Computed values

DFT-r2SCAN gives LaPd₂SbAs (space group Cmcm) (on the lattice of LaMn2SbAs) a lowest zone-centre optic mode frequency (negative when imaginary) of -48.90 cm⁻¹.
DFT (LDA) gives KMgSb (space group P4/nmm) a formation energy of -0.64 eV/atom.
DFT-PBEsol predicts that Hf₆Mo₃Tl₂In (space group Cmmm) has a compression modulus of 133 GPa.
DFT-r2SCAN predicts that pseudocubic cadmium indium selenide has an ε(0) of 10.3.
DFT-PBEsol predicts that CsRbLi2Zn2O4 (space group C222) (+2% uniaxial strain along [001]) has an ε(0) of 16.3.
r2SCAN+D3(BJ) predicts that ZrSeS (space group Cm) has a maximum zone-centre phonon frequency ω_max of the modelled cell of 326.8 cm⁻¹ and a ΔE_mix vs. P63mc ZrS₂ and P63mc ZrSe₂ of 3.988 meV per atom.
DFT-HSE06 gives CsMg₂GaSe₄ (space group I4̄2m) an effective mass of electrons of 0.20 mₑ.
DFT-r2SCAN predicts that Ba₃MoO₆ (space group C2/m) (+0.75% biaxial strain in the (001) plane) has a distance from oxygen to the furthest atom in its first coordination sphere of 1.934 angstrom and a strain along the (001) plane normal of -0.941 %.